Simulation summary

| compound | symmetry | functional | remark | result |
|---|---|---|---|---|
| orthorhombic BaPbZr₂O₆ | Pmc2₁, orthorhombic | r2SCAN | - | enthalpy of formation -3.15 eV/atom |
| monoclinic B₃NO₆ | C2, monoclinic | r2SCAN | - | crystal density 1.32 g/cm^3; cohesive energy per atom 5.91 eV/atom |
| monoclinic Y₂Zr₄O₁₁ | Cc, monoclinic | diffusion Monte Carlo on cohesion (with LDA's fixed nodes) | - | E_coh (DMC) 7.56 eV/atom |
| ReMnGe2 | P21 | r2SCAN | - | enthalpy of formation -0.03 eV/atom |
| tetragonal W₃Pb | P4/mmm, tetragonal | r2SCAN | - | enthalpy of formation 0.20 eV/atom |
| triclinic Sr₂MoOS₃ | P1̄, triclinic | r2SCAN | - | crystal density 4.06 g/cm^3; energy relative to the most stable decomposition products 99 meV atom⁻¹; cohesive energy per atom 4.98 eV/atom; N(E_F) 0.11 per eV per atom |
| LuMn2Ge2 | I4/mmm | r2SCAN | - | shear modulus G 53 GPa; E-modulus 130 GPa |
| tetragonal Rb₂K₂ZrPo₄ | P4/nmm, tetragonal | r2SCAN | the magnetic order is undecided | net magnetic moment μ 0.02 μ_B/atom |